Computed values

Within r2SCAN meta-GGA, HfLa₂SrO₆ [R3, no. 146] is found to have a low-frequency dielectric constant of 18.8.

Within r2SCAN meta-GGA, Cs3B6H12Se4Br [P63mc] is found to have a low-frequency dielectric constant of 5.7.

kalsilite (KAlSiO4) [P63] was studied in r2SCAN meta-GGA, where its low-frequency dielectric constant equals 6.0.

Within r2SCAN and r2SCAN+rVV10, Al₄Sb₃As [P-43m, no. 215] is found to have a low-frequency dielectric constant of 11.3.

C₉H₁₁MnN₉O₂ [C2/c, no. 15] was studied in r2SCAN+rVV10 and HSE06, where its low-frequency dielectric constant equals 4.2.

Within r2SCAN meta-GGA, AlLiNa₂P₂ [Cmce, no. 64] is found to have a low-frequency dielectric constant of 11.9.

HfCrAgS₄ [Cm, no. 8] was studied in r2SCAN and PBEsol+U, where its low-frequency dielectric constant equals 23.9.

Within r2SCAN+U and HSE06, Cr₃WP₆O₂₄ [P1, no. 1] is found to have a low-frequency dielectric constant of 15.0.

ZrNbP₃O₁₂ [R3c, no. 161] was studied in r2SCAN meta-GGA, where its low-frequency dielectric constant equals 10.6.

Within PBEsol+U, Yb₂O₂S [P-3m1, no. 164] is found to have a low-frequency dielectric constant of 14.4.

WAg₂S₄ [P-42m, no. 111] was studied in r2SCAN and r2SCAN+rVV10, where its low-frequency dielectric constant equals 5.3.

Ta₂La₂CaN₆ [I4/mmm, no. 139] was studied in r2SCAN meta-GGA, where its low-frequency dielectric constant equals 73.1.

Within r2SCAN+U and HSE06, MnNa₂P₅O₁₅ [P2₁/m, no. 11] is found to have a low-frequency dielectric constant of 5.7.

Within r2SCAN and r2SCAN+rVV10, SnGe2F8 [C2/m] is found to have a low-frequency dielectric constant of 15.7.

corundum-type Nb₂Mg₄O₉ was studied in r2SCAN meta-GGA, where its low-frequency dielectric constant equals 13.2. Experiment gives it a static permittivity of 11 (ceramic, at microwave frequency).

Within r2SCAN meta-GGA, InYBaO₄ [P2₁/c, no. 14] is found to have a low-frequency dielectric constant of 17.2.